| crystal | space group | functional | intrinsic a-axis thermopower at 600 K [μV K⁻¹] | intrinsic a-axis thermopower at 900 K [μV K⁻¹] | intrinsic Seebeck coefficient along the c axis at 600 K [μV K⁻¹] | intrinsic Seebeck coefficient along the c axis at 900 K [μV K⁻¹] |
|---|---|---|---|---|---|---|
| Sb2SeS2 | R-3m | HSE06 + SOC | -342 | -210 | 784 | 619 |